Formula & Space group & Case & Theory & Remark & Result \\
\hline
rutile titanium dioxide & - & Mo replacing Ti, charge +1, spin 1/2, about Cs symmetry, nucleus: Ti with 6 O at 1.91 to 2.02 Å, 2.99 Å from the atom with the most spin, mean of 2 alike & r²SCAN on HSE06 geometries & not checked against measurements; its structure isn't quite that of the measured centre & ⁴⁷Ti quadrupolar coupling constant -17.4 MHz \\
monoclinic hafnia & - & complex of F replacing O and Ti replacing Hf, charge -1, spin 1, on the O site with 3 Hf at a mean 2.08 Å, about C1 symmetry, nucleus: Ti with 6 O at 2.13 to 2.34 Å and 1 F at 2.22 Å, part of the defect and with the most spin & PBEsol on HSE06 geometries & not checked against measurements & ⁴⁷Ti quadrupolar coupling constant 18.1 MHz \\
aluminum nitride & - & complex of Ti replacing Al and Zr replacing Al, charge 0, spin 1, about Cs symmetry, nucleus: Ti with 4 N at 1.99 to 2.10 Å, part of the defect and with the most spin & r²SCAN on HSE06 geometries & not checked against measurements; the ground state is unsure & ⁴⁷Ti quadrupolar coupling constant 20.6 MHz \\
zircon-type hafnium silicate & - & complex of Ti replacing Hf and a vacancy on the O sublattice, charge +1, spin 1/2, about Cs symmetry, nucleus: Ti with 7 O at 2.02 to 2.50 Å, part of the defect and with the most spin & r²SCAN on HSE06 geometries & not checked against measurements & ⁴⁷Ti quadrupolar coupling constant -33.3 MHz \\
tetragonal SrTiO3 & I4/mcm & Ag on Ti's site, charge 0, spin 1/2, about C1 symmetry, nucleus: Ti with 6 O at 1.87 to 2.05 Å, 3.96 Å from the atom with the most spin, mean of 2 alike & DFT-HSE06 & not checked against measurements; this charge is never the stable one; some of the distortion may be the host's own & ⁴⁷Ti quadrupolar coupling constant -20.8 MHz; asymmetry of the EFG tensor 0.36 \\
monoclinic ZrO2 & P21/c & Mg on Zr's site next to Ti on Zr's site, charge -1, spin 1/2, about C1 symmetry, nucleus: Ti with 7 O at 1.78 to 2.51 Å, part of the defect, 4.22 Å from the atom with the most spin & r²SCAN on HSE06 geometries & not checked against measurements; this charge is never the stable one & ⁴⁷Ti quadrupolar coupling constant 21.0 MHz \\
ordered Hf$_{0.5}$Zr$_{0.5}$O$_2$ & Pc & complex of C replacing O and Ti replacing Hf, polar orthorhombic phase, Hf and Zr in alternate (001) planes, charge -1, spin 1/2, on the O site with 2 Hf and 1 Zr at a mean 2.11 Å, about C1 symmetry, nucleus: Ti with 1 C at 1.90 Å and 6 O at 2.06 to 2.42 Å, part of the defect, 1.9 Å from the atom with the most spin & r²SCAN on HSE06 geometries & not checked against measurements; this charge is never the stable one & ⁴⁷Ti quadrupolar coupling constant -47.7 MHz \\
β-Ga2O3 & C2/m & Ti on Ga's site next to interstitial H, charge +1, spin 1/2, on the Ga site with 6 O at a mean 2.00 Å, about C1 symmetry, nucleus: Ti with 6 O at 1.95 to 2.21 Å, part of the defect and with the most spin & DD-PBE0 on HSE06 geometries & not checked against measurements & ⁴⁷Ti quadrupolar coupling constant -32.7 MHz \\